| Formula | Symmetry | Case | Method | Remark | Result |
|---|---|---|---|---|---|
| cubic perovskite KZnF₃ | - | - | RPBE | doubtful | hole mass (harmonic mean over directions) 1.429 m_e |
| GaTe | - | atomically thin sheet, under an in-plane biaxial strain of +3% | PBE+D4 | - | energy relative to the unstrained cell 13.40 meV/atom; mean in-plane stress, positive in tension 1.996 N/m |
| BiTeI | - | atomically thin sheet | BLYP | - | lowest optical phonon at the zone centre (negative if imaginary) 56.43 cm⁻¹ |
| Si₅C₇ | Cm | - | r2SCAN | - | density of states within about 0.4 eV of the Fermi level 0.085 states/eV per atom |